Compound, Case, Theory, Remark, Oxygen-17 quadrupolar coupling C_Q [MHz], Asymmetry parameter of the nuclear quadrupole interaction
amorphous InGaZnO₄ with a low mass density of 5.53 g cm⁻³, "O atom (neighbours Ga at 1.89 Å (which has 4 O), Ga at 1.90 Å (4 O), Ga at 1.97 Å (4 O); 3.83 Å from the defect) at an O vacancy (charge +2; the missing O was bonded to 2 In and 1 Ga; nearest metals In at 2.5 Å, Ga at 3.0 Å, In at 3.0 Å, Zn at 3.1 Å and In at 3.3 Å)", HSE06 on r2SCAN geometries, such values missed their lab check; a learned potential made the glass, 6.07, 0.09